Simulation summary

Within HSE06 ΔSCF on r2SCAN+rVV10 geometries, a C atom (in C4H10AlO; bonded to H, O and 2 C) of reacted AlMe2(OiPr) (split into C4H10AlO (on O) and CH3 (on Si)) on amorphous SiO2 surface with OH at an areal density of 4.1 nm⁻² (adsorbed at a surface density of 0.69 × 10¹⁴ per cm²) (remark: not checked against measurements; one small patch, and a learned potential made the glass; the surface is metastable, as it has a lower form; other products may be lower) is found to have a C 1s CLS (zero at C attached to H, O and 2 C in gas-phase Me2AlOiPr) of 0.27 eV.